Calculated properties

Q: What does hybrid DFT (HSE06) give for Mg-doped tetragonal (P42/nmc) Hf₀.₂₅Zr₀.₇₅O₂ with Mg on 3.12% of cation sites and compensating vacancies on 1.56% of O sites (stress-free, one quasi-random Zr24Hf7MgO63 cell) (remark: not checked against measurements)?
A: The mean high-frequency relative permittivity is 4.61.